Calculated properties

DFT-r2SCAN run on amorphous InGaZnO4 (cooled at 270 K/ps), O atom (of those within 4 Å) whose 1s level changes most at an O vacancy (charge 0) (remark: such values missed their lab check; a learned potential made the glass; some sites may ionize in a larger cell; some sites aren't minima in HSE06; some sites include a lasting rearrangement of the glass) finished: average magnitude of C_Q = e²qQ/h for ¹⁷O over the 3 sites with a bonding environment of 2 In and 2 Zn = 2.26 MHz, size of the quadrupole coupling C_Q of ¹⁷O (mean over the 4 sites where it's bonded to 3 In) = 4.07 MHz, size of the quadrupole coupling C_Q of ¹⁷O (mean over the 3 sites where it's bonded to 1 In, 1 Ga and 1 Zn) = 4.95 MHz